DFT results

crystal, case, theory, shortest bond length Ge-Ge [Å], longest bond length Ge-Ge [Å], bond length Ge-O (to the adsorbate) [Å]
"bare Ge(100), with buckled dimers (p(2×2))", "surface Ge atom (bonded to 3 Ge, and to O of the adsorbate; 0.7 Å below the adsorbate-free surface's top heavy atom) beside intact adsorbed EtOH, coverage 0.78 per nm²", r2SCAN+rVV10, 2.47, 2.56, 2.12